formula, symmetry, case, theory, remark, result
B20 NiSi, -, "(001) surface, thickness t = 11.3 Å", PBEsol, -, density of states within about 0.2 eV of the Fermi level 0.364 states/eV per atom
rock-salt TaC, Fm-3m, "(110) surface, 4.7 Å film", r2SCAN, "doubtful: the k-mesh, or the interpolation on it, may be too coarse", density of states within about 0.2 eV of the Fermi level 0.620 states/eV per atom
CrB-type CaSi, -, "(001) surface, thickness t = 3.9 Å", r2SCAN, -, density of states within about 0.2 eV of the Fermi level 1.143 states/eV per atom
Ta2N, "P-3m1, #164", "(10-10) surface, thickness t = 8.1 Å", LDA, -, density of states within about 0.2 eV of the Fermi level 0.642 states/eV per atom
LiSc, P4/nmm, "(100) surface, 4.8 Å film", BLYP, -, density of states within about 0.2 eV of the Fermi level 1.144 states/eV per atom
GdN, -, "(001)-oriented slab, ca. 10 Å thick", PBE, -, density of states within about 0.2 eV of the Fermi level 0.018 states/eV per atom; largest spin moment on one atom 6.797 μB; spin polarisation near the Fermi level 86.70 %
NbTaC2, "P4/mmm, #123", "(110) surface, thickness t = 11.2 Å", LDA, -, density of states within about 0.2 eV of the Fermi level 0.366 states/eV per atom
SrAl4, "I4/mmm, #139", "(100) surface, thickness t = 6.6 Å", PBEsol, -, density of states within about 0.2 eV of the Fermi level 0.510 states/eV per atom